Calculated properties

We ran BEEF-vdW on monoclinic ZnZr2N in C2/m, no. 12 and found that its computed Eg is 0.00 eV.
When cubic NbGaF6 in Fm-3m, no. 225 is calculated with hybrid DFT (HSE06), the ρ is 2.435 g/cc, the average nearest-neighbor distance is 1.992 Å, the a-axis length is 9.104 Å and the ⟨d⟩ from the Ga site to its 6 NNs is 2.654 Å.
When rhombohedral Ag2CuSr3As3 in R32, no. 155 is calculated with hybrid DFT (HSE06), the polycrystalline P-wave velocity is 4.136 km/s, the S-wave velocity of the polycrystalline material is 2.388 km/s and the Debye temperature from elastic constants is 271.4 K.
We ran DFT (PBEsol) on rhombohedral Zn2CdMgO4 in R3m, no. 160 and found that its wavenumber of the lowest-lying optical phonon at the Brillouin zone centre (negative if imaginary) is 44.03 cm-1.
We ran hybrid DFT (HSE06) on monoclinic ZnSeF in C2, no. 5 (under biaxial strain of +2.4% in the (001) plane) and found that its a-axis length is 8.697 Å, its cell length b is 6.716 Å, its c is 6.063 Å, its ρ is 3.814 g/cc, its average nearest-neighbor distance is 2.084 Å and its distance from fluorine to the closest atom in its first coordination shell is 1.928 Å.
We ran DFT (r2SCAN) on rhombohedral InCdPSe in R3m, no. 160 and found that its computed Eg is 0.94 eV.
We ran rVV10 on tetragonal HfTe in P4/nmm, no. 129 and found that its near-Fermi-level density of states (DOS, window half-width ≈ 0.4 eV) is 0.718 states/eV per atom.
We ran DFT (r2SCAN) on orthorhombic PdK2F3Cl in Amm2, no. 38 and found that its E_form is -2.20 eV/atom.
When hexagonal Nb2Ti in P63/mmc, no. 194 is calculated with SCAN (remark: doubtful: the cell and its end members may not have kept one structure), the mixing enthalpy (reference states: Ti and Nb, both in space group P6/mmm) is -1.120 meV/atom.
We ran PET-MAD-S 1.6 (machine-learned potential) on tetragonal In5PdZr in P4/mmm, no. 123 and found that its elastic tensor component C44 is 22.53 GPa, its ν_VRH is 0.365, its polycrystalline P-wave velocity is 3.440 km/s, its S-wave velocity of the polycrystalline material is 1.588 km/s and its Debye temperature from elastic constants is 189.3 K.
We ran PET-OMat-S (machine-learned potential) on tetragonal RhWTi2 in P4/mmm, no. 123 and found that its elastic tensor component C44 is 73.74 GPa, its ν_VRH is 0.332, its polycrystalline P-wave velocity is 5.279 km/s, its S-wave velocity of the polycrystalline material is 2.646 km/s and its Debye temperature from elastic constants is 354.7 K.
When tetragonal LiLaOSe in P4/nmm, no. 129 is calculated with DFT (r2SCAN), the hole effective mass (harmonic mean over directions) is 0.657 m0.